Calculated properties

Cu1 Fe1 O6 Sr2 [Fm-3m] (-1.2% uniaxial strain along [111]) was studied in DFT-PBEsol, where its average volume per atom equals 11 Å³/atom.
Within DFT (LDA), Pt3PdGeSi3 [Pm] is found to have a formation energy per atom of -0.7 eV/atom.
Within PBEsol+D3, Ga4 In4 S1 Se7 [P3m1] (-1.5% biaxial strain in the (0001) plane) is found to have a directionally averaged hole effective mass (harmonic mean) of 0.474 m₀.
S1 Se1 Zn2 [P3m1] was studied in RPBE, where its average volume per atom equals 23 Å³/atom.
LiTlCl3 [Fm-3m] was studied in DFT-PBEsol, where its theoretical bandgap energy equals 0.5 eV.
lithium chloride (LiCl) [P6<sub>3</sub>mc] (+4.5% shear strain between [0001] and [11-20]) was studied in DFT-PBE, where its theoretical direct band gap equals 6.019 eV. As measured, unstrained LiCl (rock salt, Fm-3m) has a band gap of 9.4 eV (mostly low-temperature values).
Pb2ZrGeN4 [Cm] (-2% biaxial strain in the (100) plane) was studied in DFT-PBE, where its theoretical direct band gap equals 2.157 eV.
Within PBE+D3, Hg1 Mg1 Se5 Zn3 [R3m] (remark: doubtful: the cell isn't fully relaxed) is found to have a directionally averaged hole effective mass (harmonic mean) of 0.214 m₀.
copper indium diselenide (CuInSe<sub>2</sub>) [P-4m2] (at 1 GPa) was studied in DFT-PBEsol, where its volume change equals -1.512 %.
Within DFT-PBEsol, Co3Cu3Sn2 [R3m] is found to have an average volume per atom of 13 Å³/atom.
Within PBE+D3, Cl1 I1 Se1 Sn1 [Cm] is found to have a near-Fermi-level density of states (DOS, window half-width ≈ 0.4 eV) of 0.237 states/eV per atom.
Within HSE06@PBE, MoSeTe [Pm] (-0.8% biaxial strain in the (001) plane) is found to have a theoretical bandgap energy of 1.1 eV.
S3 Se1 Zr2 [P3m1] was studied in GLLB-SC, where its conduction-band effective mass equals 0.62 m₀.
Within DFT-PBE, Co6 Nb1 Ta1 [P4/mmm] is found to have an average volume per atom of 12 Å³/atom.
Within DFT-PBE, Ti6BSi2 [P-62m] (+1.5% shear strain between [1-100] and [0001]) is found to have a mean nearest-neighbour (NN) spacing of 2.494 Å, a minimum first-shell distance around B of 2.309 Å and a distance from boron to the furthest atom in its first coordination sphere of 2.327 Å.
An atomically thin sheet of Mo2 S1 Se3 (+2.25% biaxial strain in its plane) was studied in Stillinger-Weber (force field), where its frequency of the lowest Γ-point optical mode (negative values denote imaginary frequencies) equals 122.8 1/cm.